First-principles data

Formula; Case; Theory; Remark; Result
complex of one oxygen vacancy and 2 hydrogen atoms near the interface of Al2O3 on GaN(0001); 2.7 Å deep in a-Al2O3 on Ga-face GaN (0001), interface 1; TASK; "one site in one model; one charge is only metastable; the same calculation in HSE06 missed its lab check"; "thermodynamic charge-state transition energy (+2/+1) from the valence band top of GaN 3.82 eV; thermodynamic charge-state transition energy (+1/0) from the valence band top of GaN -0.49 eV"
S on N's site with added H near the interface of Si3N4 on the polar faces of GaN; 3.9 Å inside GaN from interface 1, Si3N4/GaN on the (0001) Ga face; TASK; "one site in one model; a metastable level in HSE06; the same calculation in HSE06 missed its lab check"; "thermodynamic charge-state transition energy (+2/+1) from the valence band top of GaN 2.89 eV; thermodynamic charge-state transition energy (+1/0) from the valence band top of GaN 1.47 eV"
an N vacancy with added F near the interface of Al2SiO5 on GaN(0001); 0.8 Å into the GaN from interface 2, the N face, (000-1), of GaN against Al2SiO5; DFT-HSE06; "one site in one model; includes a wider rearrangement of the stack; its depth differs with its charge; this method missed its lab check"; thermodynamic charge-state transition energy (+2/0) from the valence band top of GaN 2.40 eV
O vacancy with 2 N in place of 2 O beside it near the interface of SiO2 on the polar faces of GaN; 0.7 Å deep in a-SiO2 on Ga-face GaN (0001), interface 1; DFT-r2SCAN; "one site in one model; a metastable level in HSE06; involves a charge at which two N have bonded as N2 or its anion; the defect moves or rebonds away from this site; includes a wider rearrangement of the stack; its depth differs with its charge; the same calculation in HSE06 missed its lab check"; thermodynamic charge-state transition energy (+3/+2) from the valence band top of GaN 0.70 eV
N vacancy near the interface of pseudomorphic Al0.5Ga0.5N on GaN(0001); depth 0.9 Å in GaN, interface 2 = N-polar (000-1) GaN meeting Al0.5Ga0.5N, 1 Al + 3 Ga nearest neighbours; DFT-HSE06; "one site in one model; this method missed its lab check"; "thermodynamic charge-state transition energy (+3/+1) from the valence band top of GaN 0.54 eV; E_CBM(GaN) − ε(+3/+1) 2.67 eV; thermodynamic charge-state transition energy (+3/+1) from the valence band top of Al0.5Ga0.5N 0.87 eV; E_CBM(Al0.5Ga0.5N) − ε(+3/+1) 3.28 eV; thermodynamic charge-state transition energy (+1/0) from the valence band top of GaN 3.20 eV; E_CBM(GaN) − ε(+1/0) 0.01 eV"
Ga vacancy near the HfO2/GaN(0001) interface; 6.1-Å depth in GaN relative to interface 1, (0001) (Ga-polar) GaN face adjoining HfO2, bonded to 4 N atoms; HISS; "one site in one model; a metastable level in HSE06; a broken-symmetry spin state; the same calculation in HSE06 missed its lab check"; thermodynamic charge-state transition energy (+1/0) from the valence band top of GaN 1.26 eV